Simulation summary

At the HISS level, fluorine substituting for oxygen in amorphous InGaZnO₄ with a low density of 5.24 g/cm³ (in place of an O atom that was bonded to two Zn (2.02, 2.04 Å) and two In (2.22, 2.23 Å)) (remark: a learned potential made the glass; not checked against measurements; one site in one model) shows an O vacancy filling energy relative to ½F₂ (q = 0 empty, q = +1 filled, E_F at the CBM, negative if exothermic) of -4.83 eV and an O vacancy filling energy relative to ½F₂ (q = +2 empty, q = +1 filled, E_F at the CBM, negative if exothermic) of -5.65 eV.